Computed values

trigonal InBNSb [P3m1], point defect Be_B, sublattice concentration 1/9 by DFT (PBEsol) (remark: doubtful) → ΔE_sub -0.70 eV
cubic VCoSi [F4̄3m], point defect Sn_Si, sublattice concentration 1/8 by DFT-LDA (remark: doubtful: it includes the strain energy of another functional's geometry) → ΔE_sub 1.65 eV
monoclinic Te₅Se [C2], point defect Bi_Se, sublattice concentration 1/6 by r2SCAN meta-GGA (remark: doubtful) → ΔE_sub 0.05 eV
cubic tungstia (WO₃) [Im3̄], point defect Mo_W, sublattice concentration 1/8 by DFT (PBEsol) (remark: doubtful: it includes the strain energy of another functional's geometry) → ΔE_sub 0.99 eV